Computed values

Task: estimate the r2SCAN-D4/SMD//B3LYP-D4 result for the aqueous oxidation of the Ge-Si bond of Ge(SiH3)2(OH)-SiH3 (a cluster model of SiGe) by H2O2 with NH3 (3 further explicit waters, etchant at 1 mol/L, its parts already together, multistep oxidation) (remark: this method missed its lab check).
Answer: complexation free energy at 25 °C (reactant complex minus separated reactants) 16.2 kJ/mol, Gibbs free energy of the first transition state (Si-O bond formation and H transfer) relative to the separated reactants at 25 °C 37.7 kJ/mol, ΔG (separated reactants → intermediate, bond uncleaved, T = 25 °C) 30.8 kJ/mol, Gibbs energy of the second transition state relative to the separated reactants (Ge-O forms, Ge-Si breaks and O-O breaks, 25 °C) 27.4 kJ/mol and product-complex free energy at 25 °C, referenced to the free reactants -417.9 kJ/mol